Simulation summary

* KNaSe (space group No. 216): HSE crystal density 2.397 g/cm3, average nearest-neighbor distance 3.166 Å, length of lattice vector a 7.312 Å, mean distance d_avg of the 4 nearest atoms from the K site 3.166 Å
* W2BiAuO8 (space group No. 2): r²SCAN electron band mass 1.28 m₀
* Ag2NaRbSe2 (space group No. 164): GGA-PBEsol calculated bandgap 0.0 eV
* dinickel germanide (Ni2Ge) (space group No. 59): HSE (remark: doubtful: it includes the strain energy of another functional's geometry) formation energy -0.3 eV per atom [experiment: Ni2Ge (Pnma): formation enthalpy = -26.3 kcal/mol (298 K)]
* C54 TiGe2 (space group Fddd), -2% biaxial strain in the (100) plane: r²SCAN (remark: without LO-TO splitting) highest-frequency Γ mode without LO–TO splitting 343 1/cm
* Sc3AsS2Se4 (space group No. 8), +2.25% axial strain in the [010] direction: rVV10 wavenumber of the lowest-lying optical phonon at the Brillouin zone centre (negative if imaginary) 58.52 1/cm
* aluminum antimonide (AlSb) (space group No. 136): r²SCAN crystal density 3.987 g/cm3, average nearest-neighbor distance 2.660 Å, length of lattice vector a 7.521 Å, lattice constant c 4.381 Å, mean distance d_avg of the 4 nearest atoms from the Al site 2.678 Å [experiment: AlSb (cubic, F-43m): density = 4.26 g/cm³ (298 K)]
* In3BN2P2 (space group No. 115): HSEsol calculated bandgap 0.0 eV
* BFCl2 (space group No. 63), P = 1.5 GPa: optB88-vdW (remark: without LO-TO splitting) highest-frequency Γ mode without LO–TO splitting 1185 1/cm
* PdSrO3 (space group No. 186): PBEsol+DMFT largest persistent d-electron local moment in the paramagnet 0.000 μ_B, largest instantaneous d-electron local moment 1.105 μ_B
* zinc bromide (ZnBr2) (space group No. 164): rVV10 (remark: without LO-TO splitting) highest-frequency Γ mode without LO–TO splitting 183 1/cm
* GaTi2Sb3 (space group No. 115), same cell size and shape as Zr2GaSb3: GGA-PBEsol (remark: without LO-TO splitting) highest-frequency Γ mode without LO–TO splitting 204 1/cm
* In5Ga2As3P4 (space group R3m): vdW-DF3-opt2 (remark: doubtful: it includes the strain energy of another functional's geometry) formation energy -0.2 eV per atom
* Ni6VTa (space group No. 65), +1% axial strain in the [100] direction: r²SCAN wavenumber of the lowest-lying optical phonon at the Brillouin zone centre (negative if imaginary) 114.7 1/cm
* AgKF2 (space group No. 194), +3% biaxial strain in (11-20), no Poisson relaxation: r²SCAN strain energy 10.04 meV atom⁻¹, mean biaxial stress (tension positive) 3.060 GPa
* AlPt2 (space group No. 225): MACE-MPA-0 (machine-learned potential) V/N 16 Å^3/atom